DFT results

W2MoSi6 (space group C222) ((100) plane strained biaxially by +2.4%) was studied in PET-OMAD-S (machine-learned potential), where its energy difference ΔE with respect to the unstrained lattice equals 21.01 meV atom⁻¹ and its mean in-plane stress σ∥ (positive = tensile) equals 9.977 GPa.

MgZn4O5 (space group R3m) ((0001) plane strained biaxially by -0.75%) was studied in LDA, where its energy difference ΔE with respect to the unstrained lattice equals 1.051 meV atom⁻¹ and its mean in-plane stress σ∥ (positive = tensile) equals -1.938 GPa.

GeSi5N8 (space group I-4) ((110) plane strained biaxially by +1%) was studied in SevenNet-l3i5+D3(BJ) (machine-learned potential), where its energy difference ΔE with respect to the unstrained lattice equals 3.177 meV atom⁻¹ and its mean in-plane stress σ∥ (positive = tensile) equals 5.083 GPa.

K5CuSb2 (space group R-3m) (+2.4% biaxial strain in the (0001) plane, other dimensions held) was studied in PBEsol, where its energy difference ΔE with respect to the unstrained lattice equals 5.392 meV atom⁻¹ and its mean in-plane stress σ∥ (positive = tensile) equals 0.974 GPa.

Within PBEsol, HfZr3O8 (space group P-4m2) ((110) plane strained biaxially by +1.6%) is found to have an energy difference ΔE with respect to the unstrained lattice of 6.684 meV atom⁻¹ and a mean in-plane stress σ∥ (positive = tensile) of 6.117 GPa.

ScIn2GaO6 (space group R3) ((0001) plane strained biaxially by +2%) was studied in PBE (remark: doubtful), where its energy difference ΔE with respect to the unstrained lattice equals 9.347 meV atom⁻¹.

In2GaAs3 (space group P6_3mc) ((0001) biaxial strain, ε∥ = +1%, ε⊥ = 0) was studied in LDA, where its energy difference ΔE with respect to the unstrained lattice equals 2.360 meV atom⁻¹ and its mean in-plane stress σ∥ (positive = tensile) equals 1.427 GPa.

Within PBE, Fe7Co (space group C2/m) (+3% uniaxial strain along [001], other dimensions held) (remark: doubtful) is found to have an energy difference ΔE with respect to the unstrained lattice of 7.885 meV atom⁻¹.